- F-43m InP host with tin incorporated at 1.56% of the indium lattice positions (3.1×10²⁰ cm⁻³), regular array of uncharged dopant atoms, r2SCAN+rVV10-optimized cell of the undoped host, spin-orbit effects omitted: r²SCAN (remark: not checked against measurements; the band is ill-defined at some k-points) band velocity relative to the undoped band's (corrected for the array's band folding, at the Fermi surface) 1.03, spectral weight kept by the unfolded band (at the Fermi surface) 95 %, share of the band on Sn (at the Fermi surface) 6.2 %, share of the band on the replaced atom before doping (at the Fermi surface) 1.0 %
- 1.5×10²¹ cm⁻³ Te-doped Si3Ge (P-4m2 host, Ge-site dopant fraction 12.5%), atomically ordered alloy, neutral dopants on a regular lattice, r2SCAN cell of the dopant-free crystal, SOC off: TASK on r2SCAN geometries (remark: not checked against measurements) band velocity relative to the undoped band's (corrected for the array's band folding, at the Fermi surface) 0.96, spectral weight kept by the unfolded band (at the Fermi surface) 70 %, share of the band on Te (at the Fermi surface) 14 %, share of the band on the replaced atom before doping (at the Fermi surface) 4.5 %
- SnO2 (tetragonal, P42/mnm) with 3.12% Nb occupancy of the Sn site (8.6×10²⁰ cm⁻³), periodically repeated neutral dopants, lattice constants fixed at the undoped r2SCAN values, no SOC: TASK on r2SCAN geometries (remark: not checked against measurements; dopant states pin the Fermi level, so the carrier count is an estimate) band velocity relative to the undoped band's (corrected for the array's band folding, conduction band, at the level that 0.5 electrons per dopant would reach) 0.98, spectral weight kept by the unfolded band (conduction band, at the level that 0.5 electrons per dopant would reach) 96 %, share of the band on Nb (conduction band, at the level that 0.5 electrons per dopant would reach) 0.3 %, share of the band on the replaced atom before doping (conduction band, at the level that 0.5 electrons per dopant would reach) 1.8 %
- 3C-SiC (F-43m) with Sb on 0.926% of the Si sites (4.5×10²⁰ cm⁻³), periodic array of neutral dopants, at the undoped r2SCAN lattice, no spin-orbit coupling: r²SCAN (remark: not checked against measurements) band velocity relative to the undoped band's (corrected for the array's band folding, at the Fermi surface) 1, spectral weight kept by the unfolded band (at the Fermi surface) 99 %, share of the band on Sb (at the Fermi surface) 3.2 %, share of the band on the replaced atom before doping (at the Fermi surface) 0.6 %